Simulation summary

triclinic Ca2Co3O8 (P-1); r2SCAN+U; net magnetic moment: 0.08 μB per atom
trigonal Y9In3N2 (P-3m1); r2SCAN meta-GGA; net magnetic moment: 0.13 μB per atom
SrTi4O8 (P-1); r2SCAN+U; net magnetic moment: 0.00 μB per atom
B2 TiCo (Pm-3m); r2SCAN meta-GGA; net magnetic moment: 0.45 μB per atom